Computed values

compound; space group; theory; high-frequency dielectric constant; index of refraction; birefringence; reflectivity below the band gap; electronic polarizability volume [Å³ per formula unit]
Ba3MgW2O9; C2; HSE; 5.73; 2.39; 0.165; 0.169; 29.6